Calculated properties

## bare wurtzite ZnO(10-10), ordered monolayer of the sulfonic acid C10H5F17O3S (R-SO3H → RSO3* + H*, R = 1H,1H,2H,2H-perfluorodecyl, H* on a surface anion), 2.98 molecules per nm², 1 per cell
rev-vdW-DF2 results
count of tail torsion angles in the gauche state: 0 per cell
mean count of surface attachment bonds: 2 per molecule
average length of the bonds between the molecule's oxygen and surface zinc: 2.02 angstrom

## clean AlN(10-10), ordered monolayer of the carboxylic acid C7H5F9O2 (R-COOH → RCOO* + H*, R = 1H,1H,2H,2H-perfluorohexyl, H* on a surface anion), surface density 3.24 molecules per nm², 1 in each cell
rev-vdW-DF2 results
count of tail torsion angles in the gauche state: 0 per cell
mean count of surface attachment bonds: 2 per molecule
average length of the bonds between the molecule's oxygen and surface aluminum: 1.88 angstrom

## clean Ta(110) single-crystal surface, ordered monolayer of the carboxylic acid C13H23F3O2 (R-COOH → RCOO* + ½ H2, R = 12,12,12-trifluorododecyl), surface density 3.26 molecules per nm², 1 in each cell
rev-vdW-DF2 results
remark: a carboxylate has bent over, and binds through its carbon too
count of tail torsion angles in the gauche state: 0 per cell
mean count of surface attachment bonds: 7 per molecule
average length of the bonds between the molecule's oxygen and surface tantalum: 2.14 angstrom
average length of the bonds between the molecule's carbon and surface tantalum: 2.60 angstrom

## clean TiN(100), ordered monolayer of the phosphonic acid C18H39O3P (R-PO(OH)2 → RPO3H* + ½ H2, R = octadecyl), surface density 3.2 molecules per nm², 2 in each cell
rev-vdW-DF2 results
count of tail torsion angles in the gauche state: 0 per cell
mean count of surface attachment bonds: 2 per molecule
average length of the bonds between the molecule's oxygen and surface titanium: 2.09 angstrom

## bare rutile TiO2(110), ordered monolayer of the sulfonic acid C10H5F17O3S (R-SO3H → RSO3* + H*, R = 1H,1H,2H,2H-perfluorodecyl, H* on a surface anion), surface density 2.09 molecules per nm², 2 in each cell
rev-vdW-DF2 results
remark: sensitive to the slab's thickness
count of tail torsion angles in the gauche state: 0 per cell
mean count of surface attachment bonds: 2 per molecule
average length of the bonds between the molecule's oxygen and surface titanium: 2.12 angstrom

## fully H-terminated diamond (111), i.e. one H atop each top-layer C, ordered monolayer of the alkyne C10H18 (C-H* + R-C≡CH → C-CH=CHR*, R = octyl), surface density 4.56 molecules per nm², 1 in each cell
rev-vdW-DF2 results
count of tail torsion angles in the gauche state: 0 per cell
mean count of surface attachment bonds: 1 per molecule
bond length from the molecule's C to the surface's C: 1.53 Å